Simulation summary

- rhombohedral CaCuAl$_4$As$_2$ (space group R$\bar{3}$m): r2SCAN E$_f$ -0.5 eV/atom
- tetragonal TiNb$_4$O$_5$ (space group P4/mmm): r2SCAN E$_f$ -2.3 eV/atom